silicon, Au–B defect pair (Au_Si–B_Si), charge 0, spin 1, about C1 symmetry, nucleus: Si with 4 Si at 2.35 to 2.36 Å, 6.81 Å from the atom with the most spin
functional: r2SCAN on HSE06 geometries
remark: the ground state is unsure; the isotropic part lacks core polarization
²⁹Si Fermi contact term: -11.8 MHz
anisotropic HF interaction constant b for ²⁹Si (defined by A∥ = a + 2b): -2.08 MHz